{"formula": "Hg3Cd5S5Se3", "sg": "P3m1", "xc": "DFT (LDA)", "remark": "doubtful: it includes the strain energy of another functional's geometry", "formation energy [eV/atom]": -0.46}
{"formula": "AlPt2MgCa", "sg": "I-4m2", "xc": "SevenNet-0 (machine-learned potential)", "formation energy [eV/atom]": -0.92}
{"formula": "Mn3CaO6", "sg": "R3", "xc": "DFT-HSE06", "formation energy [eV/atom]": -2.04}
{"formula": "Al3ScMg2O8", "sg": "Cm", "xc": "DFT-PBEsol", "formation energy [eV/atom]": -3.01}